{"formula": "Sc2Ni2Zn", "sg": "Immm", "case": "-1.5% biaxial strain in the (010) plane", "xc": "PBEsol+DMFT", "maximum long-time d-shell magnetic moment in the paramagnetic phase [μB]": 0.032, "largest instantaneous d-electron local moment [μB]": 0.985, "quasiparticle mass enhancement": 1.083}
{"formula": "Fe7Pt3PdNi3", "sg": "P4mm", "xc": "r²SCAN", "K0 [GPa]": 200}